{"formula": "Cu2Cr3TaS8", "sg": "Pmna", "xc": "r2SCAN shifted to the HSE06 gap", "refractive index for 589 nm light polarised parallel to the a-axis": 3.81, "nb(589 nm)": 3.85, "refractive index at 589 nm for light polarized along c": 3.60}
{"formula": "orthorhombic CaBi2O10P2", "sg": "Fdd2", "xc": "DFT-r2SCAN", "VB1–VB2 splitting [eV]": 0.13}
{"formula": "Rb2BaHg2S4", "sg": "C2/m", "xc": "r2SCAN+rVV10 shifted to the HSE06 gap", "calculated energy difference ΔE (absorption onset minus band gap) [eV]": 0.05, "absorption threshold for vertical transitions at α = 10 μm⁻¹ [eV]": 3.02, "α_dir(589 nm) [per μm]": 0.35, "photovoltaic efficiency limit of a 0.5 μm film from direct optical transitions [%]": 19.1}
{"formula": "cubic AlZnCa2", "sg": "Fm-3m", "xc": "DFT-r2SCAN", "perceptual lightness L*": 79, "CIELAB a*": -5, "CIELAB yellow-blue coordinate b*": -8, "C* (CIELAB color)": 10}
{"formula": "hexagonal Sn3Rh2", "sg": "P63/mmc", "xc": "DFT-r2SCAN", "R(450 nm) [%]": 53, "R(550 nm) [%]": 49, "R(633 nm) [%]": 46, "R(650 nm) [%]": 46}
{"formula": "BaLa4", "sg": "I4/mmm", "xc": "DFT-r2SCAN", "calculated energy gap [eV]": 0.0}
{"formula": "Fe2InSnO6", "sg": "P1", "xc": "r2SCAN+U", "B/G": 2.70, "P-wave velocity VP [km s⁻¹]": 6.56, "shear-wave speed cs [km s⁻¹]": 3.27, "vm [km s⁻¹]": 3.67, "θD [K]": 484, "minimum lattice contribution to the thermal conductivity [W/m·K]": 1.4}
{"formula": "monoclinic Sn6Au3Co", "sg": "P21/c", "xc": "DFT-r2SCAN", "average volume of cobalt atoms by Bader partitioning [Å^3]": 14.2, "average volume of gold atoms by Bader partitioning [Å^3]": 24.6, "average volume of tin atoms by Bader partitioning [Å^3]": 22.7}
{"formula": "Mg4Ir2GeSi", "sg": "P-6m2", "xc": "DFT-r2SCAN", "perceptual lightness L*": 76, "CIELAB a*": 0.00, "CIELAB yellow-blue coordinate b*": 0.00, "C* (CIELAB color)": 0.00}
{"formula": "tetragonal PbSr4Se5", "sg": "I4/m", "xc": "DFT-HSE06", "calculated smallest direct gap [eV]": 2.76, "calculated Eg^SOC [eV]": 2.27, "calculated direct band gap with SOC [eV]": 2.27}
{"formula": "monoclinic AmRa2F8", "sg": "C2/m", "xc": "DFT-r2SCAN", "mean atoms-in-molecules (AIM) charge on Ra [e]": 1.77, "mean atoms-in-molecules (AIM) charge on Am [e]": 2.69, "mean atoms-in-molecules (AIM) charge on F [e]": -0.78}
{"formula": "orthorhombic RuBaSi", "sg": "Cmcm", "xc": "r2SCAN+rVV10", "wavelength at the reflectance minimum [nm]": 720, "minimum reflectance of the dip [%]": 29}
{"formula": "tetragonal Hg4TeSeS2", "sg": "I-42m", "xc": "r2SCAN+rVV10", "perceptual lightness L*": 63, "CIELAB a*": -1, "CIELAB yellow-blue coordinate b*": 2, "C* (CIELAB color)": 3}
{"formula": "RbCdGeP2", "sg": "P-1", "xc": "r2SCAN+rVV10", "volume [Å³ per atom]": 26}
{"formula": "orthorhombic PtSi2", "sg": "Cmce", "xc": "DFT-r2SCAN", "ρ [g cm⁻³]": 8.99}
{"formula": "orthorhombic Zn4Ca3Ge4", "sg": "Immm", "xc": "DFT-r2SCAN", "imaginary part of the dielectric constant due to interband transitions at 3 eV": 25, "imaginary part of the dielectric constant due to interband transitions at 5 eV": 5.8}